First-principles data

We ran DFT (PBEsol) on Zn₂CdSe₃ [Cc] and found that its ΔE_f is -0.63 eV/atom.